Simulation summary

compound	symmetry	theory	result
Sc2FeC2	Pnma	r2SCAN meta-GGA	Sc-3d N(E_F) per eV per Sc atom 0.37; Fe-3d N(E_F) per eV per Fe atom 0.50; C-2p N(E_F) per eV per C atom 0.18
YIrGa5	P4/mmm	r2SCAN meta-GGA	Y-4d N(E_F) per eV per Y atom 0.29; Ir-5d N(E_F) per eV per Ir atom 0.28; Ga-4s N(E_F) per eV per Ga atom 0.044; Ga-4p N(E_F) per eV per Ga atom 0.19
SrPd2GaGe	P4/nmm	r2SCAN meta-GGA	Sr-4d N(E_F) per eV per Sr atom 0.50; Pd-4d N(E_F) per eV per Pd atom 0.30; Ga-4s N(E_F) per eV per Ga atom 0.050; Ga-4p N(E_F) per eV per Ga atom 0.70; Ge-4s N(E_F) per eV per Ge atom 0.056; Ge-4p N(E_F) per eV per Ge atom 0.61
ZrFePd6	P4/mmm	r2SCAN meta-GGA	Zr-4d N(E_F) per eV per Zr atom 0.31; Fe-3d N(E_F) per eV per Fe atom 0.27; Pd-4d N(E_F) per eV per Pd atom 0.20
ScMgTi	P4/nmm	r2SCAN meta-GGA	Sc-3d N(E_F) per eV per Sc atom 0.91; Ti-3d N(E_F) per eV per Ti atom 0.96
MgZnGa2	P4/mmm	r2SCAN meta-GGA	Zn-3d N(E_F) per eV per Zn atom 0.011; Ga-4s N(E_F) per eV per Ga atom 0.099; Ga-4p N(E_F) per eV per Ga atom 0.34
Ba2Pd2Zn15	R-3m	r2SCAN meta-GGA	Ba-5d N(E_F) per eV per Ba atom 0.78; Pd-4d N(E_F) per eV per Pd atom 0.16; Zn-3d N(E_F) per eV per Zn atom 0.006
Ba2Ag5Ga5	Amm2	r2SCAN meta-GGA	Ba-5d N(E_F) per eV per Ba atom 0.57; Ag-4d N(E_F) per eV per Ag atom 0.051; Ga-4s N(E_F) per eV per Ga atom 0.064; Ga-4p N(E_F) per eV per Ga atom 0.31
NbRh2Au	Pmmn	r2SCAN meta-GGA	Nb-4d N(E_F) per eV per Nb atom 0.69; Rh-4d N(E_F) per eV per Rh atom 0.60; Au-5d N(E_F) per eV per Au atom 0.18
Sr8Mg	I4/mmm	r2SCAN meta-GGA	Sr-4d N(E_F) per eV per Sr atom 0.90
MgWNi6	P4/mmm	r2SCAN meta-GGA	W-5d N(E_F) per eV per W atom 0.41; Ni-3d N(E_F) per eV per Ni atom 0.12
Nb2MoTe6	C2/m	r2SCAN+rVV10	Nb-4d N(E_F) per eV per Nb atom 0.37; Mo-4d N(E_F) per eV per Mo atom 0.50; Te-5s N(E_F) per eV per Te atom 0.007; Te-5p N(E_F) per eV per Te atom 0.22